Simulation summary

[GFN1-xTB (tight binding)] ordered GaP0.75As0.25 (#115): lowest zone-center optical phonon frequency (negative if imaginary) = 65.73 cm-1
[PBEsol] ScHfCu2 (#123), uniaxially strained by +1% along [100], zero transverse strain: lowest zone-center optical phonon frequency (negative if imaginary) = 106.9 cm-1
[r2SCAN] K3Sb (P63/mmc), at 3 GPa: lowest zone-center optical phonon frequency (negative if imaginary) = 27.78 cm-1
[vdW-DF] Rh2S3 (#167), at a pressure of 3 GPa: lowest zone-center optical phonon frequency (negative if imaginary) = 147.6 cm-1
[PET-MAD-S 1.6 (machine-learned potential)] InAlPBi (#160): lowest zone-center optical phonon frequency (negative if imaginary) = 54.24 cm-1
[PBE] GaBP2 (#156), [0001] axis strained uniaxially by -2%: lowest zone-center optical phonon frequency (negative if imaginary) = 113.3 cm-1
[SevenNet-0 (machine-learned potential)] CoNi2Al6 (#164): lowest zone-center optical phonon frequency (negative if imaginary) = 101.8 cm-1
[PBEsol] Cs2HgS2 (#55): lowest zone-center optical phonon frequency (negative if imaginary) = 31.52 cm-1, relative permittivity εr (electronic contribution, averaged over directions) = 3.971, mean long-wavelength refractive index = 1.993
[rev-vdW-DF2] MgSnO3 (#160): lowest zone-center optical phonon frequency (negative if imaginary) = 35.98 cm-1
[PBE] NbP (#109), +1.6% isotropic strain within the (001) plane: lowest zone-center optical phonon frequency (negative if imaginary) = 173.0 cm-1
[LDA] Bi2Cd (I4/mmm), on the lattice of Bi2Pd: lowest zone-center optical phonon frequency (negative if imaginary) = 38.83 cm-1
[PET-OMat-S (machine-learned potential)] ordered CdS0.25Se0.5Te0.25 (#156): lowest zone-center optical phonon frequency (negative if imaginary) = 28.84 cm-1